Computed values

Compound; Symmetry; Method; Result
Cr2Rh6Ir; C2/m, #12; r²SCAN; formation energy per atom -0.10 eV atom⁻¹
La3Mg2Ag4; C2/m, #12; r²SCAN; formation energy per atom -0.25 eV atom⁻¹
La3Ni2Zn2Si4; Immm, #71; r²SCAN; "second-order elastic constant C44 58.1 GPa; second-order elastic constant C55 67.7 GPa; second-order elastic constant C66 60.8 GPa"
Y8PTe4Se3; R-3m, #166; r2SCAN+rVV10; "unscreened Drude plasma energy 2.92 eV; lowest principal unscreened plasma frequency 2.16 eV; energy of the lowest plasmon mode 16.40 eV; Q_LSP (−ε′/ε″) at 633 nm 0.25; absorptance averaged over the solar spectrum in the opaque limit 52 %; visible light transmission (VLT) through a 10 nm film 58 %"